Q: What does r2SCAN give for a niobium-on-aluminum substitution in MgAl<sub>2</sub>O<sub>4</sub> spinel?
A: The Bader charge of the Nb atom in charge state +2 is 2.91 e, the Bader charge of the Nb atom in charge state +1 is 2.48 e, the Bader charge of the Nb atom in charge state 0 is 1.98 e and the Bader charge of the Nb atom in charge state -1 is 1.44 e.